According to DFT-PBEsol, TiMo4 (space group R-3m) has a softest optical mode frequency at q = 0 (negative if unstable) of 203.8 cm-1. According to DFT-PBEsol, Sr₂MnCdO₂Se₂ (space group Cm) has a longitudinal sound speed in the polycrystalline material of 4.213 km s⁻¹, a polycrystalline shear wave velocity of 2.201 km s⁻¹ and a Debye temperature ΘD from the average sound velocity of 264.1 K. At the PET-OMAD-S (machine-learned potential) level, YAgS₂ (space group P3m1) shows a polycrystalline shear modulus in the Voigt-Reuss-Hill approximation of 21.36 GPa, a Young's modulus (Voigt–Reuss–Hill average) of 58.10 GPa, a C11 of 112.8 GPa, a C12 of 48.70 GPa, a C13 of 50.85 GPa and a C33 of 98.72 GPa. At the DFT-PBEsol level, Mg₃Zn₄O₇ (space group R3m) (biaxially strained by +3% in the (0001) plane, cell otherwise fixed) (remark: without LO-TO splitting) shows a highest optical phonon frequency at Γ of 605 cm-1.